With r²SCAN, we obtain for neutral helium in an interstitial position ($\mathrm{He_{i}}$) in Ca$_3$Au$_9$Sn$_2$ (#12) (28-atom supercell, referenced to the pure elements) a formation enthalpy of 1.08 eV.
Calculations on a neutral missing barium atom ($\mathrm{V_{Ba}}$) (9-fold site) in Ba$_3$Ti$_4$O$_9$ (#166) (32-atom supercell, referenced to the pure elements) with GGA-PBEsol (remark: doubtful) yield a formation enthalpy of 1.41 eV.
Calculations on a neutral C vacancy (site 1 of 8) in Ta4MoSi3C8 (P3m1) (48-atom cell, from the pure elements) with HSE (remark: doubtful: it includes the strain energy of another functional's geometry) yield a formation enthalpy of 2.16 eV.
Calculations on a neutral Sn vacancy in SnGe5 (P-3m1) (36-atom cell, Ge-rich) with r2SCAN+SOC (remark: doubtful: it includes the strain energy of another functional's geometry) yield a formation enthalpy of 0.31 eV.
With GGA-PBEsol, we obtain for the neutral titanium self-interstitial ($\mathrm{Ti_{i}}$) in Hf$_2$TiGeO$_8$ (#3) (36-atom supercell, referenced to the pure elements) a formation enthalpy of 0.66 eV.
With r²SCAN, we obtain for a neutral H interstitial in Rb2NaScBr6 (I4/m) (30-atom cell, from the pure elements) a formation enthalpy of 2.31 eV.
With rev-vdW-DF2, we obtain for a neutral Ge-on-Cu antisite (4-fold site) in Y2Cu3GaGe4 (P-4m2) (30-atom cell, from the pure elements) (remark: doubtful: it includes the strain energy of another functional's geometry) a formation enthalpy of 2.08 eV.
With vdW-DF-cx, we obtain for a neutral missing copper atom ($\mathrm{V_{Cu}}$) in MgCu$_2$GeSe$_4$ (#121) (32-atom supercell, referenced to the pure elements) (remark: doubtful: it includes the strain energy of another functional's geometry) a formation enthalpy of 0.00 eV.
Calculations on a neutral missing rhodium atom ($\mathrm{V_{Rh}}$) in NbRuRhPt (#47) (32-atom supercell, referenced to the pure elements) with PET-OMat-S (machine-learned potential) yield a formation enthalpy of 2.48 eV.
Calculations on the neutral silver self-interstitial ($\mathrm{Ag_{i}}$) in AgBO$_2$ (#12) (32-atom supercell, referenced to the pure elements) with r²SCAN yield a formation enthalpy of 2.23 eV.
Calculations on a neutral missing indium atom ($\mathrm{V_{In}}$) (site 3 of 4) in ScIn$_4$AlN$_6$ (#5) (36-atom supercell, referenced to the pure elements) with BLYP (remark: doubtful: it includes the strain energy of another functional's geometry) yield a formation enthalpy of 5.05 eV.
With TM, we obtain for a neutral missing calcium atom ($\mathrm{V_{Ca}}$) (next to 7 Ag, 1 Bi and 6 Ca) in Ca$_4$Ag$_3$Bi (#166) (32-atom supercell, referenced to the pure elements) (remark: doubtful: it includes the strain energy of another functional's geometry) a formation enthalpy of 1.92 eV.